First-principles data

We ran hybrid DFT (HSE06) on Li₇O₂N [R3m, No. 160] and found that its theoretical smallest direct gap is 4.18 eV, its density ρ is 1.89 g/cm3 and its decomposition energy (negative if stable) is 129 meV/atom.

When KCuO2 [Cmcm] is calculated with DFT (r2SCAN), the theoretical smallest direct gap is 1.68 eV.

We ran hybrid DFT (HSE06) on Tl₂SnTe₂ [R3̄m, No. 166] and found that its theoretical smallest direct gap is 0.52 eV.

We ran hybrid DFT (HSE06) on Bi₂CuO₂I₃ [P2₁/m, No. 11] and found that its theoretical smallest direct gap is 0.35 eV.

When CsKAu₂Cl₆ [Cm, No. 8] is calculated with HSEsol, the theoretical smallest direct gap is 2.16 eV and the density ρ is 4.28 g/cm3.

When BeGa2S4 [I-42m] is calculated with HSEsol, the theoretical smallest direct gap is 3.42 eV, the density ρ is 3.50 g/cm3 and the decomposition energy (negative if stable) is -19 meV/atom.

When MnScO₄ [I4₁/a, No. 88] is calculated with DFT (r2SCAN), the theoretical smallest direct gap is 1.28 eV.

We ran DFT (r2SCAN) on ordered Ba₀.₅Sr₀.₅S₂ [C2, No. 5] and found that its theoretical smallest direct gap is 1.88 eV.